{"formula": "GSF configuration at 50% of the 1/6[11-2] slip vector on (111) in a chemically disordered fcc Cu0.75Ag0.25 alloy", "case": "without segregation", "xc": "PBEsol on r²SCAN geometries", "remark": "not checked against measurements", "γ_GSF [mJ/m²]": 140}
{"formula": "the midpoint of the slip by 1/6[11-2] on (111) in a random fcc Ag0.25Au0.75 alloy", "case": "without segregation", "xc": "DFT (r2SCAN)", "remark": "not checked against measurements", "γ_GSF [mJ/m²]": 89.0}
{"formula": "the midpoint of the slip by 1/6[11-2] on (111) in a random fcc Au0.917Pd0.083 alloy", "case": "without segregation", "xc": "DFT (r2SCAN)", "remark": "not checked against measurements", "γ_GSF [mJ/m²]": 94.2}
{"formula": "the midpoint of the slip by 1/6[11-2] on (111) in a random fcc Al0.667Zn0.333 alloy", "case": "without segregation", "xc": "PBEsol on r²SCAN geometries", "remark": "not checked against measurements", "γ_GSF [mJ/m²]": 155}
{"formula": "(0001) generalized stacking fault at a displacement of ½ × 1/3[1-100] in random hcp Ru0.917Mo0.083", "case": "without segregation", "xc": "PBEsol on r²SCAN geometries", "remark": "not checked against measurements", "γ_GSF [mJ/m²]": 950}
{"formula": "GSF configuration at 50% of the 1/6[11-2] slip vector on (111) in a chemically disordered fcc Ag0.917In0.083 alloy", "case": "without segregation", "xc": "PBEsol on r²SCAN geometries", "remark": "not checked against measurements", "γ_GSF [mJ/m²]": 102}
{"formula": "the midpoint of the slip by 1/6[11-2] on (111) in a random fcc Al0.833Mg0.167 alloy", "case": "without segregation", "xc": "RPBE on r²SCAN geometries", "remark": "not checked against measurements", "γ_GSF [mJ/m²]": 117}
{"formula": "Ag (metallic silver)", "sg": "Fm-3m, No. 225", "case": "midpoint of the γ-line for 1/6[11-2] displacement on (111), in a short supercell", "xc": "PBEsol on r²SCAN geometries", "remark": "not checked against measurements", "generalised stacking fault energy (GSFE) [mJ/m²]": 118}
{"formula": "body-centered cubic W0.75Re0.25 random alloy midway through 1/2[1-11] slip on the (110) plane", "case": "without segregation", "xc": "PBEsol on r²SCAN geometries", "remark": "not checked against measurements", "γ_GSF [mJ/m²]": 1384}
{"formula": "GSF configuration at 50% of the 1/6[11-2] slip vector on (111) in a chemically disordered fcc Au0.5Pd0.5 alloy", "case": "without segregation", "xc": "DFT (r2SCAN)", "remark": "not checked against measurements", "γ_GSF [mJ/m²]": 164}
{"formula": "GSF configuration at 50% of the 1/6[11-2] slip vector on (111) in a chemically disordered fcc Cu0.833Ga0.167 alloy", "case": "without segregation", "xc": "DFT (r2SCAN)", "remark": "not checked against measurements", "γ_GSF [mJ/m²]": 133}
{"formula": "GSF configuration at 50% of the 1/6[11-2] slip vector on (111) in a chemically disordered fcc Al0.917Mg0.083 alloy", "case": "without segregation", "xc": "PBEsol on r²SCAN geometries", "remark": "not checked against measurements", "γ_GSF [mJ/m²]": 152}